* Au2Bi4Rh (C2/m, monoclinic), neutral v(Bi) (site 1 of 3), calculated in a cell of 28 atoms: HSE06 density of states N(E) averaged over approximately E_F ± 0.4 eV 0.434 states/eV per atom